crystal, space group, case, functional, result
Fe₃Co₆InAl₂, #71, "biaxial ε_∥ = -1.2%, (001) plane", DFT (PBEsol), longest distance from In to its first shell of neighbours 2.852 Å; strain normal to the (001) plane 0.827 %
YSc₂InN₄, #25, "biaxial ε_∥ = +1.6%, (001) plane", DFT (PBE), longest distance from In to its first shell of neighbours 2.438 Å; strain normal to the (001) plane -0.807 %
Ag₂In, #8, "biaxial ε_∥ = -2.4%, (001) plane", DFT (r2SCAN), longest distance from In to its first shell of neighbours 3.092 Å; strain normal to the (001) plane 3.079 %
In₂Ga₃P₂As₃, #8, "biaxial ε_∥ = +0.5%, (010) plane", DFT (PBEsol), longest distance from In to its first shell of neighbours 2.633 Å; strain normal to the (010) plane -0.302 %
La₂Al₃In, #25, "biaxial ε_∥ = -2%, (001) plane", DFT (PBEsol), longest distance from In to its first shell of neighbours 2.799 Å; strain normal to the (001) plane 1.163 %
InGaN2, Cm, +0.8% uniaxial strain along [100], DFT (PBE), longest distance from In to its first shell of neighbours 2.202 Å; mean transverse strain -0.213 %
NiAuIn2, P2/m, -0.75% biaxial strain in the (100) plane, DFT (PBEsol), longest distance from In to its first shell of neighbours 2.971 Å; strain normal to the (100) plane 0.944 %
Al₅In₃P₂As₂Sb₄, #8, "biaxial ε_∥ = +1.6%, (010) plane", DFT (PBEsol), longest distance from In to its first shell of neighbours 2.784 Å; strain normal to the (010) plane -1.022 %
InZnSiN₃, #9, "biaxial ε_∥ = -1.2%, (001) plane", DFT (r2SCAN), longest distance from In to its first shell of neighbours 2.175 Å; strain normal to the (001) plane 0.757 %
In3GaN4, Pm, +1.6% uniaxial strain along [010], DFT (PBEsol), longest distance from In to its first shell of neighbours 2.200 Å; mean transverse strain -0.480 %
InGaAl₃P₅, #44, "biaxial ε_∥ = +1.2%, (010) plane", DFT (PBEsol), longest distance from In to its first shell of neighbours 2.530 Å; strain normal to the (010) plane -0.742 %
InGa₃Sb₄, #38, at a pressure of 4 GPa, DFT (r2SCAN), longest distance from In to its first shell of neighbours 2.731 Å; change in volume -6.648 %